1. unsupported 6-cation-layer (111) slab cleaved from ferroelectric o-HfO₂ (Pca21), polar axis c, 1 OH⁻ on the positive face and 1 H⁺ on the negative face, with 2 Al for Hf and 1 O vacancy per 45 Å² cell, dopants in the middle layers: r2SCAN+rVV10 (remark: not checked against measurements; the doped film is only metastable) average ECN of Al 4.4, avg. bond length (Al) 1.846 Å, average q_Bader(Al) 2.51 e, distance between the two closest Al atoms 5.02 Å, d_min(Al–V_O) 2.20 Å, avg. bond-vector change (far from dopants) 0.08 Å